Simulation summary

## CTe2 [Pnma]
HSE06+D3 results
cell volume per atom: 38.2 Å^3/atom

## trigonal GaB2NP2 [P3m1]
MS2 results
reciprocal of the direction-averaged inverse hole effective mass: 0.401 m₀